Simulation summary

CaY3Ir in P21/m by DFT (r2SCAN) -> computed electronic band gap Eg with SOC included 0.00 eV
Ca2Pd4InSn in P-3m1 by DFT (r2SCAN) -> computed electronic band gap Eg with SOC included 0.00 eV
Na3LiAg4Cl8 in R-3m by hybrid DFT (HSE06) -> computed electronic band gap Eg with SOC included 4.01 eV
Cu6MnTaSe8 in F-43m by DFT (r2SCAN) -> computed electronic band gap Eg with SOC included 0.25 eV